Simulation summary

Boltzmann transport with scattering in proportion to the density of states (r2SCAN's bands fitted to HSE06's, with spin-orbit coupling) gives 2H-GaS (temperature: 600, bands: hse06, doping: 19) a Seebeck coefficient α at 600 K for 10¹⁹ cm⁻³ electron doping with relaxation time τ ∝ 1/DOS of -389 μV/K and a thermopower at 600 K for 10¹⁹ cm⁻³ hole doping with a scattering rate proportional to the density of states of 328 μV/K.
Boltzmann transport with scattering in proportion to the density of states (r2SCAN's bands fitted to HSE06's, with spin-orbit coupling) predicts that Bi2Sr5Te2S6 (P-3m1) (temperature: 600, bands: hse06, doping: 19) has a Seebeck coefficient α at 600 K for 10¹⁹ cm⁻³ electron doping with relaxation time τ ∝ 1/DOS of -168 μV/K and a thermopower at 600 K for 10¹⁹ cm⁻³ hole doping with a scattering rate proportional to the density of states of 321 μV/K.
Boltzmann transport with scattering in proportion to the density of states (r2SCAN's bands fitted to HSE06's, with spin-orbit coupling) gives SrCuScTe3 (Cmcm) (temperature: 600, bands: hse06, doping: 19) a Seebeck coefficient α at 600 K for 10¹⁹ cm⁻³ electron doping with relaxation time τ ∝ 1/DOS of -273 μV/K and a thermopower at 600 K for 10¹⁹ cm⁻³ hole doping with a scattering rate proportional to the density of states of 190 μV/K.
Boltzmann transport with scattering in proportion to the density of states (r2SCAN's bands fitted to HSE06's, with spin-orbit coupling) gives Bi2SrTe4 (R-3m) (temperature: 600, bands: hse06, doping: 19) a Seebeck coefficient α at 600 K for 10¹⁹ cm⁻³ electron doping with relaxation time τ ∝ 1/DOS of -130 μV/K and a thermopower at 600 K for 10¹⁹ cm⁻³ hole doping with a scattering rate proportional to the density of states of 99 μV/K.
Boltzmann transport with scattering in proportion to the density of states (r2SCAN's bands fitted to HSE06's, with spin-orbit coupling) gives Si2TeSe2 (Cc) (temperature: 600, bands: hse06, doping: 19) a Seebeck coefficient α at 600 K for 10¹⁹ cm⁻³ electron doping with relaxation time τ ∝ 1/DOS of -456 μV/K and a thermopower at 600 K for 10¹⁹ cm⁻³ hole doping with a scattering rate proportional to the density of states of 366 μV/K.
Boltzmann transport with scattering in proportion to the density of states (r2SCAN's bands fitted to HSE06's, with spin-orbit coupling) gives 2H-SnS2 (temperature: 600, bands: hse06, doping: 19) a Seebeck coefficient α at 600 K for 10¹⁹ cm⁻³ electron doping with relaxation time τ ∝ 1/DOS of -383 μV/K and a thermopower at 600 K for 10¹⁹ cm⁻³ hole doping with a scattering rate proportional to the density of states of 443 μV/K.
Boltzmann transport with scattering in proportion to the density of states (r2SCAN's bands fitted to HSE06's, without spin-orbit coupling) predicts that Pb2Sb2Te4S (P-3m1) (temperature: 600, bands: hse06, doping: 19) has a Seebeck coefficient α at 600 K for 10¹⁹ cm⁻³ electron doping with relaxation time τ ∝ 1/DOS of -177 μV/K and a thermopower at 600 K for 10¹⁹ cm⁻³ hole doping with a scattering rate proportional to the density of states of 73 μV/K.
Boltzmann transport with scattering in proportion to the density of states (r2SCAN's bands fitted to HSE06's, with spin-orbit coupling) predicts that Zn4Se3S (I-42m) (temperature: 600, bands: hse06, doping: 19) has a Seebeck coefficient α at 600 K for 10¹⁹ cm⁻³ electron doping with relaxation time τ ∝ 1/DOS of -116 μV/K and a thermopower at 600 K for 10¹⁹ cm⁻³ hole doping with a scattering rate proportional to the density of states of 343 μV/K.